At the transition-state theory on r²SCAN+rVV10 level, one NH3 molecule in amorphous SiO2 with one OH group to six Si (modelled as Si36O75H6) (at one cell's bottleneck, centred 2.04 Å from the nearest atom of the undisturbed glass, closest contact H to O 2.18 Å) (remark: not checked against measurements; the glass is a bond-switching model; one of the path's saddles is unconfirmed, so the barrier may be too low; a lower path may be missing; uncertain by an order of magnitude or more; a real film may be far more permeable) shows a log10 of that cell's dilute-gas permeability in mol/(m s Pa) at 200 °C of -14.1 and a log10 of that cell's dilute-gas permeability in mol/(m s Pa) at 400 °C of -14.1.
According to r²SCAN+rVV10, ZrCl4 adsorbed on bare TaC(100) (coverage 0.78 per nm², intact) has a net Bader charge of the adsorbate of -0.70 e and a Φ(with adsorbate) − Φ(without adsorbate) of 0.36 eV.
According to ωB97M-V//ωB97X-D3(BJ), gaseous MgCp(NEt2) (name: (cyclopentadienyl)(diethylamido)magnesium) has a weight of N-centered 2p orbitals in the vertical-ionization hole orbital of 76 %, a weight of H-centered 1s orbitals in the vertical-ionization hole orbital of 18 % and an RMS radius of the vertically ionized orbital of 1.6 angstrom.
According to DFT-r2SCAN, substitutional Mn at the Σ5(310)[001] symmetric tilt grain boundary in fcc Cu (40-site bicrystal (narrowest width 3.6 Å, GBs 12 Å apart) with one Mn per 0.20 nm² of GB, stretched normal to the GB plane at 0 K with the lateral cell vectors frozen, strain defined with respect to the clean GB cell's length) has a d(Cu–Cu) of the most-stretched pair at ε = 0% of 2.35 angstrom and a maximum void radius (center to nearest nucleus) at 0% strain of 2.0 angstrom.
According to PBEsol ΔSCF on r²SCAN+rVV10 geometries, a C atom (in C7H9; bonded to H and 2 C, and to Ir of the surface; one of 2 alike) of the adsorbed product of the step Ru(EtCp)2 → Ru(EtCp)* + EtCp* on Ir(111), with a quarter layer of O in fcc hollows (2×2) (coverage 0.98 per nm²) (remark: not checked against measurements; the product may have lower forms) has a core-level C 1s binding-energy shift (relative to C bonded to H, 2 C and Ru in gaseous Ru(EtCp)2, the lower in binding energy of 2 such, after adding the adsorbate-free surface's work function) of -0.35 eV.
According to LC-ωPBE-D3(BJ)/SMD//B3LYP-D4, the reaction of H3O⁺(aq) with the HfO2 model cluster Hf(OH)F2-OHf(OH)3 that hydrolyzes the Hf–O bond (3 extra explicit H2O, [etchant] = 1 M, hydrolysis pathway) (remark: this method missed its lab check; the change with temperature is unreliable; the metal has fewer neighbors than in many solids, so may react far more easily than its film; the metal may hold too few waters; ωB97M-V's barriers on metals are below measured ones; forms with a further bridge, which can be much lower, were left out) has a common logarithm of the transition-state theory (TST) rate per bond per second in 1 molar etchant at 80 °C of 2.5 and a common logarithm of the transition-state theory (TST) rate per bond per second in 1 molar etchant at 160 °C of 4.4.
At the r²SCAN molecular dynamics level, one impact of a neutral 35 eV Ar atom on initially clean buckled-dimer Si(100)-p(2×2) with 10.2 Cl atoms added per nm² (normal incidence, aimed at a point 0.1 Å from the middle of the widest gap between the top atoms, trajectory passing 0.29 Å from Cl 1.1 Å below the top and 0.60 Å from Si 3.0 Å below the top, slab at 0 K) (remark: not checked against measurements; one trajectory, not a mean) shows a number of unrestored bonds in the slab between the remaining atoms, after relaxing of 4 and a count of newly formed bonds among the remaining slab atoms after relaxation of 4.
According to DFT-r2SCAN, an O atom (bonded to 2 In and 2 Zn; 3.76 Å from the defect) at interstitial H (charge -1; as a hydroxyl; nearest metals Zn at 2.3 Å, Zn at 2.4 Å, In at 2.5 Å, Zn at 2.7 Å and Ga at 2.8 Å) in In-Ga-Zn oxide (amorphous, 5:1:3 metal atomic ratio) (remark: such values missed their lab check; a learned potential made the glass; the structure isn't a minimum in HSE06; it may ionize in a larger cell; metals trap two of the electrons, and in HSE06 such forms are almost never as stable as charge +1; includes a lasting rearrangement of the glass; the sign means little, as η is near 1) has a nuclear quadrupole coupling constant C_Q of ¹⁷O of -1.52 MHz and an electric-field-gradient (EFG) asymmetry η of 0.94.
At the rev-vdW-DF2//r²SCAN+rVV10 level, the removal of one surface atom as HfF4(g) on fluorinated monoclinic-phase HfO2(-111) in a rearranged configuration with surface fluorine, at an adsorbed HF loading of 4.6/nm² (1.31 nm² supercell) (remark: not checked against measurements; a rebuilt layer, which a real surface needn't reach; an upper bound) shows a removal energy at the easiest site found, with any ligands taken from the surface of 1.62 eV.
According to B3LYP-D4/C-PCM with 12 explicit outer waters, [Ni(NH2OH)(OH)(H2O)4]⁺ in aqueous solution (octahedral, triplet, ligand bound by 1 amine N, protonated at O on N; ligand, in any protonation state: hydroxylamine) has a mean Ni–N_amine distance of 2.112 angstrom, a mean bond length ⟨Ni–OH⟩ of 2.054 angstrom, an average Ni–OH₂ bond length of 2.135 angstrom, a number of H-bonds donated to outer-shell waters of 9 and a H-bond count with outer waters (solute as acceptor) of 6.
At the r²SCAN with semicore states level, an O atom (bonded to 4 Zn at 1.96 to 2.06 Å) (the higher in coupling of 2 such) in amorphous gallium zinc oxide with an atomic Ga:Zn ratio of 1:5 (pristine structure from quench run 5) (remark: such values missed their lab check; a learned potential made the glass) shows a nuclear quadrupole coupling constant C_Q of ¹⁷O of 2.58 MHz.
At the DFT-r2SCAN level, an O atom (bonded to 2 In, 1 Ga and 1 Zn; 2.95 Å from the defect) at an O vacancy with one H 2.7 Å away (charge -1; as H on metal; the missing O was bonded to 1 Ga and 2 Zn; the metals nearest to the vacant site are Ga at 1.4 Å, Zn at 1.8 Å, Ga at 2.9 Å, Zn at 3.4 Å and Ga at 3.7 Å) in amorphous InGaZnO4 of low density (5.53 g/cm³) (remark: such values missed their lab check; a learned potential made the glass; metals trap two of the electrons, and in HSE06 such forms are almost never as stable as charge +1; the sign means little, as η is near 1) shows a nuclear quadrupole coupling constant C_Q of ¹⁷O of 3.55 MHz and an electric-field-gradient (EFG) asymmetry η of 1.
According to r²SCAN molecular dynamics, a recoiling Mg atom in MgO (Fm-3m) (bonded to 6 O, 184-atom cell at 0 K, kicked along [-1 -0.88 -0.23], 42° from pointing at a bonded neighbour, on a line that passes 0.6 Å from the Mg atom 2.9 Å ahead, one trajectory after a recoil of 74 eV) has an E_kin of the PKA at 3.25 fs of 69.49 eV, an E_kin of the PKA at 4.67 fs of 64.65 eV, an E_kin of the PKA at 7.12 fs of 54.90 eV, an E_kin of the PKA at 10.34 fs of 29.33 eV, an E_kin of the PKA at 15.16 fs of 10.94 eV and an E_kin of the PKA at 22.96 fs of 1.47 eV.
At the LAK on r²SCAN geometries level, an O atom (bonded to 1 In, 2 Ga and 1 Zn; 3.01 Å from the defect) at an O vacancy (charge 0; the missing O was bonded to 2 In and 1 Ga; nearest metals Ga at 1.5 Å, In at 1.7 Å, In at 2.5 Å, Ga at 2.8 Å and Zn at 3.1 Å) in amorphous In-Ga-Zn oxide (In:Ga:Zn = 2:3:1) (remark: such values missed their lab check; a learned potential made the glass) shows a nuclear quadrupole coupling constant C_Q of ¹⁷O of -2.41 MHz.
According to harmonic transition-state theory on r²SCAN+rVV10//rev-vdW-DF2, H loss from SiH3CH3* to give SiH2CH3* and H* on the Si-terminated (112) facet of tetragonal-phase WSi2 already carrying 18.5 W adatoms per nm² (supercell area of 1.24 nm²) (remark: the same calculation in rev-vdW-DF2 missed its lab check on clean surfaces' barriers; an adsorbed state may be short-lived; the barrier may be far too high, as the path may not begin at the reactant's lowest pose; the layer is metastable; the barrier may be far too high, as the top wasn't joined to the reactant; no saddle, as the path falls straight to the products) has a log10 of the reverse reaction rate per site in s⁻¹ at unit coverages and 300 °C of -4.3.
According to r²SCAN-D4/SMD//B3LYP-D4, the aqueous cleavage of the Si-Ge bond of SiH(GeH3)(OH)-GeH3 (a cluster model of SiGe) by F⁻ with NH4⁺ (3 further explicit waters, etchant at 1 mol/L, its parts already together, associative path) (remark: this method missed its lab check; ωB97M-V's barriers for Ge and SiGe are far above those from measured etch rates) has a maximum Gibbs energy rise from the reactants or any minimum to a later transition state at 25 °C of 48.4 kJ/mol and a log10 k (Eyring, per bond, k in s⁻¹, 25 °C, 1 M preassociated etchant) of 4.3.
According to LC-ωPBE-D3(BJ)/SMD//B3LYP-D4, the aqueous-phase indium–arsenic bond oxidation of In(OH)2(H2O)-AsH2 (a model cluster for InAs) with H2O2 as the oxidizing agent and H3O⁺ present (nonconcerted oxidation, 3 additional explicit H₂O, 1 M preformed etchant complex) (remark: this method missed its lab check; the vibrations don't confirm a saddle; includes the metal's uptake of water; the metal may hold too few waters) has a G_rel of the 3rd TS (In-As bond-breaking step, T = 25 °C, zero at isolated reactants) of -312.9 kJ/mol.
According to r²SCAN+rVV10, Ruddlesden-Popper Sr5Ti4O13 with 1 Sr replaced by La and 1 Ti replaced by Sc per 2 formula units (lowest-energy configuration located, stress-free cell, space-group symmetry P1, ideal RP axes chosen with a ≤ b) (remark: not checked against measurements; the cell is polar, so this may be a frozen ferroelectric's response; includes local shifts around the defects) has a P_ion (formal charges) of 3.3 μC/cm².
At the ωB97M-V/SMD//B3LYP-D4 with 12 explicit outer waters and a learned potential's vibrations level, the aqueous conversion of [La(C5H7O2)(OH)(H2O)5]⁺ (dodecahedral, singlet, ligand bound by 2 carbonyl O) to [La(C5H7O2)(OH)(H2O)4]⁺ (capped trigonal prismatic, singlet, ligand bound by 2 carbonyl O) (balanced by liquid water; ligand, in any protonation state: acetylacetonate) (remark: not checked against measurements; unsure by about 10 kJ/mol) shows a ΔG⦵ at 25 °C of 4.0 kJ/mol.
According to r²SCAN-D4//ωB97X-D3(BJ), the gas-phase dissociative electron attachment e⁻ + PdH(hfac) → Pd(hfac)⁻ + H (hfac: hexafluoroacetylacetonato) (remark: not checked against measurements) has a thermochemical onset at 0 K of 0.58 eV.
At the LAK on r²SCAN geometries level, an O atom (bonded to 3 Ga; 2.66 Å from the defect) at an O vacancy (charge 0; the missing O was bonded to 3 Ga; nearest metals Ga at 1.4 Å, Ga at 1.7 Å, Ga at 2.0 Å, Ga at 3.3 Å and Ga at 3.7 Å) in In-Ga-Zn oxide (amorphous, 1:4:1 metal atomic ratio) (remark: such values missed their lab check; a learned potential made the glass; includes a lasting rearrangement of the glass) shows a nuclear quadrupole coupling constant C_Q of ¹⁷O of 5.94 MHz.
At the r²SCAN ΔSCF level, a Ga atom (with a share of the trapped electrons; neighbours O at 1.88, 1.88 and 1.95 Å; nearest metal Ga at 2.43 Å; 2.11 Å from the defect) at an O vacancy holding one H (charge -1; as H on metal; the missing O was bonded to 1 Ga and 3 Zn; nearest metals Zn at 1.9 Å, Zn at 2.0 Å, Ga at 2.1 Å, Zn at 2.7 Å and Ga at 2.8 Å) in In-Ga-Zn oxide (amorphous, 1:3:6 metal atomic ratio) (remark: not checked against measurements; a learned potential made the glass; metals trap two of the electrons, and in HSE06 such forms are almost never as stable as charge +1; without the cell's charged background, about 0.2 eV higher per unit of positive charge) shows a ΔEB(Ga 2p) with respect to the pristine-film Ga average of -0.42 eV.
At the ωB97M-V/SMD//B3LYP-D4 with no outer waters level, the aqueous conversion of [La(H3SiO4)(OH)(H2O)6]⁺ (square antiprismatic, singlet, ligand bound by 1 O, protonated at O ×3) to [La(H3SiO4)(OH)(H2O)5]⁺ (capped trigonal prismatic, singlet, ligand bound by 1 O, protonated at O ×3) (balanced by liquid water; ligand, in any protonation state: silicate) (remark: not checked against measurements) shows a ΔG⦵ at 25 °C of 4.1 kJ/mol.
At the ωB97M-V/SMD//B3LYP-D4 level, the oxidation of the Si-C bond of the cluster Si(OH)F2-CH2SiH3, modelling SiC or SiCO, by aqueous CH₃COOOH (3 additional explicit water molecules, 1 M etchant, stepwise oxidation) (remark: this method missed its lab check; probably too high, as this functional overestimates saddles with a long O-O bond) shows an electronic energy of the third transition state relative to the separated reactants (C-O forms, Si-C breaks and O-O breaks) of 58.8 kJ/mol.